First-principles data

| Formula | Case | Theory | Remark | Energy change on ligand uptake [eV] |
|---|---|---|---|---|
| chlorinated monoclinic HfO2(-111) surface at a Cl coverage of 9.2 nm⁻² | reaction Hf(CH3)* + Cl* + CH4(g) → Hf(CH3)2* + HCl(g) at a top Hf atom (originally bonded to 4 O and 3 Cl), simulation cell with a 1.31 nm² cross-section parallel to the surface | r²SCAN+rVV10 | not checked against measurements; includes the strain of a crowded layer; may include a rearrangement of the surface | 2.18 |
| amorphous Al2O3 with 7.2 F/nm² | reaction Al* + F* + SiH4(g) → AlH* + SiH3F(g) at a top Al atom (originally bonded to 2 O and 2 F), simulation cell with a 1.11 nm² cross-section parallel to the surface | HSE06-D3(BJ)//r²SCAN+rVV10 | not checked against measurements; one patch of a glass that a learned potential made; the surface is metastable, as it has a lower form | 0.63 |
| surface site with coordination number 5 on α-AlF3(01-12) | reaction Al* + F* + HI(g) → AlI* + HF(g) at a top Al atom (originally bonded to 5 F), simulation cell with a 1.92 nm² cross-section parallel to the surface | rev-vdW-DF2//r²SCAN+rVV10 | not checked against measurements; a state may be metastable | 1.00 |